First-principles data

MnP-type PdSi (space group Pnma), +1.5% biaxial strain in the (001) plane by PET-OMAD-S (machine-learned potential) → strain-induced change in total energy 3.784 meV per atom, average in-plane stress (σ$_{xx}$ + σ$_{yy}$)/2 (tensile > 0) 2.684 GPa